We ran SevenNet-l3i5 (machine-learned potential) on anatase HfO$_2$ and found that its energy relative to the P21/c structure is -2.15 meV/atom. When Se2 Zr1 (space group No. 29) is calculated with GFN1-xTB (tight binding), the energy relative to the P21/c structure is 1.74 meV/atom. We ran PBEsol on rutile TiO$_2$ and found that its energy relative to the P21/c structure is -4.24 meV/atom.